| Compound | Symmetry | System | Method | Remark | Result |
|---|---|---|---|---|---|
| Al segregated at the fcc Cu Σ5 (210)[001] symmetric tilt GB | - | substitutional (Cu replaced), solute loading 3.5 atoms per nm² | PBEsol + Landauer transport | the same calculation in r2SCAN missed its lab check on pure metals' clean boundaries; may not be converged | change in specific resistance relative to the clean grain boundary 0.016 fΩ m²; AR 0.155 fΩ m²; average reflection probability R 15.2 %; areal Landauer conductance 0.9831 ×10¹⁵ S/m² |
| silanol-terminated alpha-cristobalite SiO2 (101) surface, 4.9 OH nm⁻², all single silanols | - | etch step (*NH)(*O)2SiF + HF(g) + HF(g) → (*O)2SiF2···*NH2 + HF(g) (HF adding across the Si-N back bond, with a second HF as the proton's relay; NH in place of one of the site's O neighbours), 1.63 nm² slab cell | r²SCAN+rVV10 | not checked against measurements; a better way to the gas may need less | product desorption energy 0.53 eV |
| the Al vacancy on Al/Cu-terminated C2/m CuAl(20-1) | - | top atoms shifted to the lowest form found in the cut's own cell, cell with β = 125° | r²SCAN | this method missed its lab check on pure metals' adatoms; its lowest form is Cu vacancy plus Cu on Al's site; this form of the face wouldn't be stable in equilibrium | migration energy along [0-10] 0.75 eV; Arrhenius activation energy for diffusion (formation + migration) in direction [0-10], stoichiometric material at 300 °C 1.05 eV; migration barrier along [0-10] relative to the lowest metastable state on the path 0.48 eV; migration energy E_m for motion across [0-10] 1.20 eV; diffusion activation energy Q = E_f + E_m across [0-10], stoichiometric crystal at 300 °C 1.50 eV; E_TS − E(unreconstructed defect) for migration across [0-10] 0.93 eV |
| free-standing (110) slab of monoclinic (P21/c) HfO2 with 5 cation layers | - | bare surfaces | HSE06 on r²SCAN+rVV10 geometries | not checked against measurements; the k-mesh can miss a band edge | electron affinity E_ea of the termination with the higher vacuum energy, using the bulk conduction band edge 1.26 eV; electron affinity E_vac − E_C (bulk E_C, lower of the two faces' vacuum levels) 1.22 eV |
| cubic ZrN | #225 | Sn diffusion by exchange with a vacancy, occupying the N lattice site, associated with a missing N atom | RPBE on r²SCAN geometries | not checked against measurements | solute–vacancy binding energy (positive = attractive) 0.17 eV |
| 3-atom Cu cluster on θ-TaN(0001) with a full layer of NH in the sites of the next N | - | adsorption only, no surface reaction | r²SCAN+rVV10 | this method missed its lab check; a lower flat form between the capping groups may have been missed; the program warned about an electronic state; the slab's magnetism may be an artefact; an idealized termination | energy of the heaped or upright form less the flat-lying form -2.37 eV |
| reaction Co(tmeda)Cl* → CoCl* + tmeda* on Si-terminated CoSi2(111) | - | tmeda: tetramethylethylenediamine | optB88-vdW//rev-vdW-DF2 | this method puts whole depositions too far uphill | energy change of the surface reaction, each species adsorbed on its own -0.21 eV |
| reaction Al(CH3CH(CH2)CH3)(EtCp)* → Al(CH3CH(CH2)CH3)* + (EtCp)* on Al/Ni-terminated NiAl(110) | - | - | rev-vdW-DF2 | this method puts whole depositions too far uphill | energy change of the surface reaction, each species adsorbed on its own -0.02 eV |
| bare TiN(100) | - | reaction Ru(C6H6)(chd) → Ru(chd)* + C6H6* (Ru(C6H6)(chd) = (benzene)(1,3-cyclohexadiene)ruthenium) at a full inhibitor layer of aniline (bound by aniline → C6H6N* + ½ H2; 4.5 per nm²), less one molecule per cell,, 1.78 nm² cell | optB88-vdW//r²SCAN+rVV10 | not checked against measurements; from a constrained structure, not a true saddle; its electronic state is in doubt | barrier height measured from the adsorbed state 3.09 eV |
| gaseous GeHMeCl2 | - | name: dichloro(methyl)germane | binary-encounter-Bethe (BEB) theory on Hartree-Fock orbitals with an ωB97M-V threshold | not checked against measurements | maximum total EI cross section 12.3 Å²; electron energy at the peak of the ionisation cross section 70 eV |
| V_O at the 180° domain wall parallel to (010) in the polar orthorhombic Pca2₁ phase of Hf0.5Zr0.5O2 | - | same sign of tetragonal distortion in both domains, no polar-layer offset, cations layered along [001], defect of charge +2 at fractional coordinates (0.25, 0.75, 0.25) of the paraelectric parent, 3-coordinated oxygen site, wall area 53 Å² per defect, oxygen stays within its cation tetrahedron as the wall moves | HSE06 on r²SCAN+rVV10 geometries | not checked against measurements; the wall slides freely from some places; uncorrected for its images' field, which can attract the wall | ΔE_barrier for the DW to pass the defect, overall, easier direction 0.636 eV; overall activation energy for the domain wall to cross the defect, harder direction 0.637 eV |
| gaseous RhF⁻ | - | quartet, anion of: rhodium monofluoride | ωB97M-V//ωB97X-D3(BJ) | the doublet is spin-contaminated, so the true gap may differ much; a ground state's spin is unsure | ΔE_elec (doublet − quartet) -0.05 eV |
| gas-phase reaction Zn(C2H5)I → ZnI + C2H5 | - | - | ωB97M-V//PBE0-D3(BJ) | not checked against measurements | reaction enthalpy at 298 K 275.1 kJ/mol |
| metal-ferroelectric-metal stack of (001)-oriented P4mm BaTiO3 and Cr(001) electrodes at zero bias | - | 16 cation planes thick, ending in TiO2 below and BaO above, bcc Cr strained to fit the film, single domain, polarized away from the top interface, reached by spontaneous reversal from the opposite polarity | r²SCAN+rVV10 | not checked against measurements; carriers spilled into the film in r2SCAN+rVV10, so barriers and fields reflect a pinned band edge, not the interface | E_⊥ in the film (normal to the film plane, negative if opposing P) 1.7 MV/cm |
| non-crystalline In–Ga–Zn oxide with [In]:[Ga]:[Zn] = 2:1:1 | - | O atom (bonded to 3 In and 1 Zn at 2.03 to 2.29 Å), defect-free, melt-quenched sample 2 | r²SCAN with semicore states | such values missed their lab check; a learned potential made the glass | nuclear quadrupole coupling constant C_Q of ¹⁷O 2.04 MHz |
| reaction of adsorbed H2O with adsorbed O to give 2 adsorbed OH on Mo(321) | - | - | r²SCAN+rVV10//rev-vdW-DF2 | the same calculation in rev-vdW-DF2 missed its lab check; no saddle, as the path falls straight to the products; the top lies below the separated reactants or products | peak energy of the proposed reaction pathway with respect to the separately adsorbed reactants -0.05 eV |
| diamond cubic Si | - | Bi substitutional paired with a C substitutional, charge 0, C3v symmetry, local vibrational mode: the only one, 2-fold degenerate | PBEsol at r²SCAN's lattice | - | harmonic wavenumber for a supercell of 64 lattice sites with single-k-point sampling 689 cm^-1 |
| 2H-WS2 | #194 | W-site Pb | G0W0@r²SCAN + r²SCAN+rVV10 relaxation energies | spin-orbit coupling matters here, and is left out; a lower state may be missing; not converged with the cell's size; not checked against measurements | (0/−1) thermodynamic transition level above the valence band edge 0.32 eV |
| non-crystalline In–Ga–Zn oxide with [In]:[Ga]:[Zn] = 1:1:2 | - | Ga atom (bonded to 5 O; 3.65 Å from the defect) at interstitial H (charge -1; as a hydroxyl; nearest metals Zn at 2.4 Å, Zn at 2.4 Å, Zn at 2.5 Å, Ga at 2.8 Å and In at 3.0 Å) | HSE06 on r²SCAN geometries | such values missed their lab check; a learned potential made the glass; it may ionize in a larger cell; metals trap two of the electrons, and in HSE06 such forms are almost never as stable as charge +1 | ⁷¹Ga quadrupolar coupling constant C_Q -17.7 MHz |
| tetragonal RuO2 | #136 | interstitial H (H_i) diffusion, at the highest-energy saddle point for 3D diffusion, H coordinated by 1 O | r²SCAN | run without spin, though r2SCAN would give the crystal moments | closest H-O contact 1.00 Å; separation of the hydrogen atom from the closest ideal H-neighboring oxygen lattice site 0.99 Å; H jump distance 2.43 Å |
| single W atom on free-standing monolayer 1H-MoTe2 with a single Mo vacancy | - | - | HSE06+rVV10 on r²SCAN+rVV10 geometries | the same calculation in r2SCAN+rVV10 missed its lab check | adsorption energy at the most stable site, relative to the isolated atom (positive = bound) 11.95 eV; energy at the top of the pass-through barrier, relative to the atom far from the sheet -4.16 eV; energy relative to an adatom on the pristine sheet at its deepest site -10.26 eV; E_TS for penetration vs. adatom on the pristine sheet -2.47 eV |
| 4H-SiC | - | C-site Cl paired with an interstitial H atom, 4H polytype, charge -1, spin 1/2, on the hexagonal site of C, about C1 symmetry, nucleus: Cl with 3 Si at 2.15 to 2.47 Å, part of the defect, 2.47 Å from the atom with the most spin | HSE | - | ³⁵Cl nuclear quadrupole coupling constant e²qQ/h -19.1 MHz; η_Q 0.66; Voronoi spin population of the atom 0.020 electrons; s-projected spin magnetization within the atom's PAW sphere 0.002 electrons; integrated p spin density inside the atomic PAW sphere 0.010 electrons; atomic d spin population ρ_d (PAW sphere) 0.003 electrons |
| P21/c ZrO2 with 3.12% of the cations replaced by Ba, charge-balanced by O vacancies at 1.56% site concentration | - | lattice-matched to the polar phase's (111) plane under +1% biaxial strain, own minimum-energy orientation, cation disorder from a single Zr31BaO63 SQS | r²SCAN+rVV10 | - | mass per unit volume 6.098 g cm⁻³; effective polar phonon wavenumber 334 cm^-1 |
| gas-phase reaction CrO2(NH2)2 → CrO2(NH2) + NH2 | - | - | ωB97M-V//PBE0-D3(BJ) | not checked against measurements; unsure, as CCSD(T) disagrees | bond dissociation enthalpy at 298 K 242.7 kJ/mol; ΔG_r at 298 K and 1 bar 195 kJ/mol; ΔG_r at 500 K and 1 bar 163 kJ/mol; ΔG_r at 700 K and 1 bar 132 kJ/mol |